First-principles data

Zr3Si (P42/n) / r²SCAN+rVV10//rev-vdW-DF2 (remark: not checked against measurements) / G_f at 200 °C (harmonic phonon calculation) -0.607 eV/atom / G_f at 300 °C (harmonic phonon calculation) -0.605 eV/atom / G_f at 400 °C (harmonic phonon calculation) -0.602 eV/atom